Simulation summary

amorphous HfO2 with 6.7 OH/nm², reaction O-H* + Hf(OiPr)4 → O-Hf(OiPr)3* + iPrOH (Hf(OiPr)4 = tetraisopropoxohafnium) at a full inhibitor layer of (dimethylamino)trimethylsilane (bound by SiMe3(NMe2) + H* → SiC3H9* + C2H7N; 2.5 per nm²), 1.19 nm² supercell, gas pressure 10 Pa; transition-state theory on optB88-vdW//r2SCAN+rVV10 (remark: not checked against measurements; a surface atom is drawn up, over an unknown barrier; one patch of a glass that a learned potential made; with estimated vibrations); Arrhenius activation energy for desorption of the gaseous product at 250 °C: 0.67 eV; base-10 logarithm of the product desorption rate constant in s⁻¹ at 250 °C: 10.9